[PET-MAD-S 1.6 (machine-learned potential)] NbTi3O8 [C2/m], +1.2% biaxial strain in the (001) plane: volume = 10.9 Å³ per atom
[GGA-PBEsol] tetragonal In5CuSe8 [No. 111], biaxial ε∥ = +2%, (001) plane: volume = 27.5 Å³ per atom
[GGA-PBEsol] orthorhombic W3Ta2 [No. 69], -2% [100] uniaxial strain: volume = 16.3 Å³ per atom
[optB88-vdW] tetragonal CuSnO2 [No. 99] (remark: doubtful: it relaxed to a cell whose proportions differ from the given one's by over 8%): volume = 15.2 Å³ per atom
[LDA] orthorhombic VHf3O8 [No. 25]: volume = 10.1 Å³ per atom
[LDA] PtPdTe4 [P21/c], +1.2% uniaxial strain along [001]: volume = 23.9 Å³ per atom
[GGA-PBE] tetragonal NiPdGeSi [No. 99], biaxial ε∥ = -0.8%, (100) plane: volume = 14.1 Å³ per atom
[r²SCAN] Sn3Ge3Si6N16 [P1], -1.5% biaxial strain in the (010) plane: volume = 12.1 Å³ per atom
[GGA-PBEsol] tetragonal NiZrSi2 [No. 99]: volume = 14.6 Å³ per atom
[GGA-PBEsol] GaAlO3 [R3c], +1% uniaxial strain along [1-100]: volume = 9.1 Å³ per atom
[GGA-PBEsol] orthorhombic AuIn2Sb3 [No. 44]: volume = 32.5 Å³ per atom
[MACE-MPA-0 (machine-learned potential)] Zn2Al5 [C2/m], +3% biaxial strain in the (001) plane: volume = 16.6 Å³ per atom